Computed values

## In4Ga3As7 (space group P1), neutral antisite gallium on the arsenic sublattice (next to 1 Ga and 3 In), 28-atom cell
DFT (PBE) results
total spin magnetic moment of the cell: 0.005 μ_B
largest local spin magnetic moment μ_spin: 0.001 μ_B

## TaTi2C2Si (space group P-6m2)
DFT-LDA results
N(E) within ~0.4 eV of EF: 0.354 states/eV per atom

## hexagonal diamond Sn(0001) surface (space group P63/mmc), 11.6 Å film, hydrogen-capped
DFT (PBE) results
slab thickness between the outermost non-H nuclei: 8.543 Å
minimum interatomic distance excluding H atoms: 2.857 Å

## InGaNSb (space group R3m)
DFT (r2SCAN) results
average volume per atom: 21.7 Å^3/atom

## B2 ScCu(110) surface, 4.6 Å film
DFT (PBE) results
γ_surf: 1.24 J m⁻²

## ordered Cs0.5K0.5HF2(100) surface (space group I422), 11.9 Å film
PET-MAD-S 1.6 (machine-learned potential) results
remark: doubtful: the cells may differ in a second way, such as a distortion that only some of them made, so their differences needn't come from the stated change
γ_surf: 0.12 J m⁻²

## chalcopyrite ZnSiP2 (space group I-42d), (110) surface, 5.7 Å film
HSE06@PBE results
ionization energy: 5.95 eV

## t-HfO2(100) surface, 7.2 Å film
DFT (PBEsol) results
remark: doubtful: it includes the strain energy of another functional's geometry
γ_surf: 1.15 J m⁻²